DFT results

FeIrZr2 (space group P4/mmm) by DFT-PBEsol (remark: doubtful) → volume 16.6 A^3/atom
Br2O6Sb4Sr (space group I4/mmm), +1.5% biaxial strain in the (001) plane by r2SCAN+D3(BJ)-ATM → volume 18.1 A^3/atom
Ba3O7Sn2 (space group Cmmm), -1.6% biaxial strain in the (100) plane by DFT-HSE06 → volume 15.6 A^3/atom
ScFeC2 (space group Amm2) by MACE-MPA-0 (machine-learned potential) → volume 10.6 A^3/atom
C7Mo3Si4 (space group R3m), at 7.5 GPa by DFT-PBEsol → volume 10.9 A^3/atom
AuGe4 (space group Ccce) by DFT (LDA) → volume 18.2 A^3/atom
magnesium germanium phosphide (space group P-4m2) by DFT-r2SCAN → volume 21.9 A^3/atom
CoPd2Pt (space group Pmmm) by DFT-r2SCAN → volume 14.3 A^3/atom
NbW7 (space group P4/mmm), at 8 GPa by DFT-HSE06 → volume 15.6 A^3/atom
LaO6V2 (space group C2/m) by PET-OMat-S (machine-learned potential) → volume 16.2 A^3/atom
Hf2NbSi2Ge (space group Cmmm) by DFT-HSE06 → volume 17.2 A^3/atom
CaF5Ga (space group C2/m) by DFT-r2SCAN → volume 14.4 A^3/atom
Ni4Pd5 (space group Immm), -2% uniaxial strain along [100] by DFT-PBEsol → volume 12.8 A^3/atom
Ag3Al2InSe6 (space group I-4), at 4 GPa by DFT-r2SCAN → volume 24.2 A^3/atom
BaLiTe3Y (space group Cmcm) by BLYP → volume 34.9 A^3/atom
BeTe3Zn2 (space group Cmc2_1) by DFT-PBEsol → volume 25.8 A^3/atom